1. Rb2GdYO4 (P-3m1): r²SCAN avg. Bader charge (Rb) 0.80 e, avg. Bader charge (Gd) 2.07 e, avg. Bader charge (Y) 2.18 e, avg. Bader charge (O) -1.46 e
2. Bi₃SiO₇ (P6₃): r²SCAN avg. Bader charge (Bi) 2.05 e, avg. Bader charge (Si) 3.29 e, avg. Bader charge (O) -1.35 e
3. Ag₂CoTi₂S₆ (C2/m): r²SCAN avg. Bader charge (Ag) 0.42 e, avg. Bader charge (Co) 0.83 e, avg. Bader charge (Ti) 1.79 e, avg. Bader charge (S) -0.87 e
4. LiAcZr₂N₄ (Cmcm): r²SCAN avg. Bader charge (Li) 0.84 e, avg. Bader charge (Ac) 2.00 e, avg. Bader charge (Zr) 2.31 e, avg. Bader charge (N) -1.86 e
5. TlBiCdSe₃ (P2₁/m): r2SCAN+rVV10 avg. Bader charge (Tl) 0.59 e, avg. Bader charge (Bi) 1.13 e, avg. Bader charge (Cd) 0.71 e, avg. Bader charge (Se) -0.81 e
6. Sc₃Pd₄Ag (R3̄m): r²SCAN avg. Bader charge (Sc) 1.63 e, avg. Bader charge (Pd) -1.15 e, avg. Bader charge (Ag) -0.27 e
7. RbCdScSe₃ (P2₁/m): r2SCAN+rVV10 avg. Bader charge (Rb) 0.82 e, avg. Bader charge (Cd) 0.66 e, avg. Bader charge (Sc) 1.81 e, avg. Bader charge (Se) -1.10 e
8. Ni₃Al₁₅Ge₄ (Im3̄m): r²SCAN avg. Bader charge (Ni) -4.20 e, avg. Bader charge (Al) 1.41 e, avg. Bader charge (Ge) -2.14 e
9. Ba₂CaCrN₄ (Pmmn): r²SCAN avg. Bader charge (Ba) 1.40 e, avg. Bader charge (Ca) 1.45 e, avg. Bader charge (Cr) 1.78 e, avg. Bader charge (N) -1.51 e
10. BaPt₆B₃ (P1): r²SCAN avg. Bader charge (Ba) 1.38 e, avg. Bader charge (Pt) -0.44 e, avg. Bader charge (B) 0.42 e
11. Hf2TaC2 (C2/c): r²SCAN avg. Bader charge (Hf) 1.59 e, avg. Bader charge (Ta) 1.20 e, avg. Bader charge (C) -2.20 e
12. K₆VBr₈ (Fm3̄m): r2SCAN+U+rVV10 avg. Bader charge (K) 0.84 e, avg. Bader charge (V) 1.37 e, avg. Bader charge (Br) -0.80 e